Calculated properties

amorphous 46.7Al2O3-28La2O3-12.1Y2O3-13.1TiO2 (mol%) by r2SCAN+rVV10 (remark: a learned potential made the glass; this method failed its lab check; its conductivities tend to be low) => Allen-Feldman thermal conductivity (600 K) 0.997 W/(m K)
amorphous As30Ge24Te26S20 by r2SCAN+rVV10 (remark: a learned potential made the glass; this method failed its lab check; its conductivities tend to be low) => Allen-Feldman thermal conductivity (600 K) 0.154 W/(m K)
amorphous Zr32Ta27Al26Hf15 oxide by r2SCAN+rVV10 (remark: a learned potential made the glass; this method failed its lab check; its conductivities tend to be low) => Allen-Feldman thermal conductivity (100 K) 0.404 W/(m K), Allen-Feldman thermal conductivity (150 K) 0.576 W/(m K), Allen-Feldman thermal conductivity (200 K) 0.707 W/(m K), Allen-Feldman thermal conductivity (250 K) 0.804 W/(m K), Allen-Feldman thermal conductivity (400 K) 0.966 W/(m K), Allen-Feldman thermal conductivity (500 K) 1.02 W/(m K)
amorphous 46Ga2O3-54ZnO (mol%) by r2SCAN+rVV10 (remark: a learned potential made the glass; this method failed its lab check; its conductivities tend to be low) => Allen-Feldman thermal conductivity (100 K) 0.473 W/(m K), Allen-Feldman thermal conductivity (150 K) 0.613 W/(m K), Allen-Feldman thermal conductivity (200 K) 0.703 W/(m K), Allen-Feldman thermal conductivity (250 K) 0.765 W/(m K), Allen-Feldman thermal conductivity (400 K) 0.861 W/(m K), Allen-Feldman thermal conductivity (500 K) 0.891 W/(m K)